Q: What does DFT (r2SCAN) give for an O atom (bonded to 3 In and 1 Zn; 3.96 Å from the defect) at interstitial H (charge +1; as a hydroxyl; nearest metals In at 2.6 Å, In at 2.7 Å, In at 2.7 Å, In at 2.8 Å and In at 2.9 Å) in amorphous ternary oxide containing indium and zinc in a mole ratio of 1 to 1 (remark: such values missed their lab check; a learned potential made the glass)?
A: The ¹⁷O NMR quadrupolar coupling parameter C_Q is -2.47 MHz and the quadrupolar asymmetry is 0.86.

Task: estimate the DFT (r2SCAN) result for Rh-site Al in rhodium silicide (Pnma, orthorhombic).
Answer: partial charge on aluminum from Bader analysis 2.09 e, local magnetic moment on Al 0 μB, trace of the relaxation volume tensor 3.3 Å3, nearest Al–Si separation 2.50 Å and nearest Al–Rh separation 2.71 Å

Q: What does r²SCAN on HSE06 geometries give for Al on La's site next to Y on La's site in hexagonal La2O3 (P-3m1) (charge +1, spin 1/2, about C1 symmetry, nucleus: La with 7 O at 2.37 to 2.87 Å, 2.58 Å from the atom with the most spin) (remark: a lower, rearranged state exists)?
A: The spin-up minus spin-down electron count in the atom's Voronoi cell is -0.006 electrons.

Q: What does LAK on r²SCAN geometries give for InSb (F-43m) with Se on 1.56% of the Sb sites (2.3×10²⁰ cm⁻³) (periodic array of neutral dopants, at the undoped r2SCAN+rVV10 lattice, no spin-orbit coupling) (remark: not checked against measurements; the band is ill-defined at some k-points)?
A: The Fermi-surface band velocity as a fraction of the undoped band's, corrected for folding by the dopant superlattice is 0.99, the unfolded spectral weight at the Fermi level is 95 %, the Se character of the band at the Fermi surface is 1.2 % and the site-projected band weight at the Fermi surface (replaced atom, before doping) is 0.8 %.

Q: What does PBEsol on rescaled r²SCAN geometries give for one O atom captured by the V monovacancy in vanadium disilicide (P6₂22, hexagonal) (O coordinated by 3 Si, vacancy formation energy included, O referenced to O₂ gas and removed V to elemental V) (remark: not checked against measurements)?
A: The solution energy E_sol excluding zero-point energy is 1.52 eV and the impurity solution energy after r2SCAN zero-point correction is 1.56 eV.

Task: estimate the ωB97M-V//r²SCAN+rVV10 result for the ligand transfer F* + Al(CH3)3 → CH3* + AlF(CH3)2, which hands CH3 to a top La atom (originally bonded to 9 F; already with 2 CH3 in place of as many F) on (0001) facet of LaF₃ (1.33 nm² slab cell) (remark: r2SCAN+rVV10 missed its lab check on barriers; a higher saddle may lie on the way; the barrier may be largely the molecule's release from another site).
Answer: forward activation barrier starting from the adsorbed reactant 1.78 eV, energy of the TS referenced to the separated reactants 0.20 eV and reverse barrier from the adsorbed products 0.48 eV

Task: estimate the r²SCAN-D4//ωB97X-D3(BJ) result for the reactant complex of the gas-phase oxidative addition Ru(CH2CHCH2)2 + SiH2Cl2 → Ru(CH2CHCH2)2(SiH2Cl)Cl (singlet) (remark: not checked against measurements).
Answer: enthalpy relative to the separated reactants at 298 K -170.5 kJ mol⁻¹

Task: estimate the transition-state theory on r²SCAN+rVV10 result for the reaction O-H* + VOCl3 → O-VOCl2* + HCl (first ligand exchange) on hydroxylated (0001) surface of α-Al₂O₃ with a bridging OH density of 15.3 nm⁻² (in-plane supercell area 1.37 nm²) (remark: this method missed its lab check on barriers; a higher saddle may lie on the way; the products lie above the transition state; the saddle covers only a later part of the step).
Answer: lg(k/s⁻¹), path start → TS, at 100 °C 9.8, lg(k/s⁻¹), path start → TS, at 200 °C 10.4, lg(k/s⁻¹), path start → TS, at 300 °C 10.9 and lg(k/s⁻¹), path start → TS, at 400 °C 11.2

Q: What does TASK give for a near-interface oxygen vacancy in the Al₂O₃/In-terminated InAs(001) stack (4.5 Å into the amorphous Al2O3 from interface 2, the lower cation-terminated (001) face of InAs against Al2O3, at a site bonded to 3 Al) (remark: one site in one model; a metastable level in HSE06; the same calculation in HSE06 missed its lab check)?
A: The thermodynamic charge transition level ε(+1/0) referenced to the InAs valence band maximum is 0.46 eV.

Task: estimate the hybrid DFT (HSE06) result for an added F atom (bonded to 1 Ga at 1.83 Å and 1 Al at 1.96 Å with an angle of 136°; 0.7 Å into the amorphous Al2O3 from the interface at the Ga face (0001) of Al0.25Ga0.75N) at a Ga dangling bond (backed by three N) with added F (charge 0; 0.2 Å into the Al0.25Ga0.75N from the interface at the Ga face (0001) of Al0.25Ga0.75N) in a stack of Al2O3 on Al0.25Ga0.75N(0001) (remark: one small model of the interface; the glass has partly ordered).
Answer: ground-state IAO charge of F -0.48 e

Task: estimate the PBE0-D3(BJ)/SMD//B3LYP-D4 result for the GeF₃-NHGe(OH)₃ + OH⁻ reaction in water (Ge–N cleavage, cluster model of an oxidized Ge nitride surface) (extra explicit waters: 3, etchant: 1 M, mechanism: associative) (remark: this method missed its lab check).
Answer: relative Gibbs energy of transition state 5 (Ge–N scission, 25 °C, separated reactants = 0) -92.9 kJ mol⁻¹ and Gibbs energy ΔG of the post-reactive complex relative to the reactants at infinite separation (25 °C) -109.9 kJ mol⁻¹

Q: What does DFT (r2SCAN) give for an O atom (bonded to 3 In; 2.85 Å from the defect) at an O vacancy (charge +2; the missing O was bonded to 3 In and 1 Ga; nearest metals Ga at 2.0 Å, In at 2.3 Å, In at 2.4 Å, In at 2.9 Å and In at 3.5 Å) in In-Ga-Zn oxide (amorphous, 10:1:1 metal atomic ratio) (remark: such values missed their lab check; a learned potential made the glass; includes a lasting rearrangement of the glass)?
A: The ¹⁷O NMR quadrupolar coupling parameter C_Q is 5.55 MHz and the quadrupolar asymmetry is 0.46.

Task: estimate the r²SCAN+rVV10 result for the reaction O-H* + O-AlMe2* → (O)2AlMe* + CH4 (later ligand exchange; following O-H* + AlMe3 → O-AlMe2* + CH4; the grafted Al is bonded to one O and one OH of the surface) on monoclinic HfO₂(1̄11) hydroxylated to 2.3 terminal OH/nm² and 2.3 bridging OH/nm² (A_cell = 1.31 nm²).
Answer: E_HOMO (slab, vs. vacuum, after reaction, any gas product removed) -6.78 eV, vacuum-referenced LUMO level of the slab after the step and desorption of any gaseous product -2.36 eV and post-step minus pre-step surface dipole moment per cell (outward positive, any released gas excluded) -0.13 e Å

Q: What does DFT (r2SCAN) give for ZrN (Fm-3m) (under a constant hydrostatic tension of 2 GPa, in tension along [111], other stresses relaxed, stress and strain counted from the hydrostatic state)?
A: The volume strain ε_V in tension at ε = 1% is 0.4 %, the volume strain ε_V in tension at ε = 2.5% is 1.1 %, the volume strain ε_V in tension at ε = 5% is 2.3 %, the volume strain ε_V in tension at ε = 7.5% is 3.5 %, the volume strain ε_V in tension at ε = 10% is 4.9 % and the volume strain ε_V in tension at ε = 12.5% is 6.4 %.

Task: estimate the LAK on r²SCAN geometries result for a Ga atom (bonded to 4 O; 3.60 Å from the defect) at interstitial H (charge -1; as H on metal; nearest metals Ga at 1.5 Å, Ga at 2.6 Å, Ga at 2.6 Å, Ga at 2.7 Å and Ga at 3.4 Å) in Ga₂O₃ (amorphous) (remark: such values missed their lab check; a learned potential made the glass; usually not the lowest form at this charge).
Answer: ⁷¹Ga quadrupole coupling constant (C_Q) 11.0 MHz

Task: estimate the hybrid DFT (HSE06) result for O vacancy with 2 added H atoms near the monoclinic HfO₂(001)/amorphous SiO₂ interface (0.2 Å inside the m-HfO₂ layer, measured from interface 1) (remark: one site in one model; one charge is only metastable; the passivant doesn't stay bonded at the defect; the defect moves or rebonds away from this site; a nearby site is lower; a lower state of another sort isn't counted; this method missed its lab check).
Answer: CTL (+4/+3) relative to the m-HfO₂ VBM 5.80 eV